Crystal	Space group	Case	Theory	Remark	Result	experiment
ordered Si1.5Ge0.5C	I-4m2	-	r²SCAN	-	E_f 0.14 eV/atom	-
GeSiO4	Cmmm	(100) surface, 12.1 Å film	PBE+D3(BJ)	-	VBM depth below vacuum 8.02 eV	-
AsGa3PSb (11-20)	P3m1	film 8.0 angstroms in thickness	LDA	-	surface energy 0.68 J m-2	-
CsTiCl3	Pm-3m	-	RPBE	not the ground state; doubtful: it includes the strain energy of another functional's geometry	E_f -1.49 eV/atom	CsTiCl3 (P63/mmc): formation enthalpy -245.7 kcal/mol